DFT results

O interstitial near the interface of SiO₂ on the (0001) and (000-1) faces of 4H-SiC, model 3, 0.7 Å into the amorphous SiO2 from interface 1, the Si face, (0001), of 4H-SiC against SiO2, bonded to 1 C + 1 Si at charge +2, bonded to 2 Si at charge -2 by DFT-HSE06 (remark: one site in one model; one charge is only metastable; a charge may be bound only by the small cell; this method missed its lab check; includes rebonding) → E_opt(-2 → -1) above E_V of 4H-SiC 1.73 eV, Franck-Condon shift in the final state of the -2 → -1 charge transition 1.99 eV, mass-weighted displacement ΔQ between charge states -1 and -2 6.5 amu^½ Å